DFT results

| crystal | symmetry | system | theory | ⁷³Ge NQCC (eQV_zz/h) [MHz] | spin density integrated over the atom's Voronoi cell [electrons] |
|---|---|---|---|---|---|
| alpha-quartz germanium oxide | P3121 | (V_O + Al_Ge) complex, charge 0, spin 1/2, about C1 symmetry, nucleus: Ge with 4 O at 1.73 to 1.75 Å, 3.17 Å from the atom with the most spin | r2SCAN on HSE06 geometries | 9.33 | 0.013 |